DFT results

| Crystal | Symmetry | Functional | Bulk modulus [GPa] |
|---|---|---|---|
| MoRuGe | P-6m2 | MACE-MPA-0 (machine-learned potential) | 304 |
| NiRhF6 | P312 | DFT-r2SCAN | 87 |
| YNbN2O | Pmc2_1 | DFT-r2SCAN | 178 |
| AgCu2Al | Pmmn | EAM (force field) | 109 |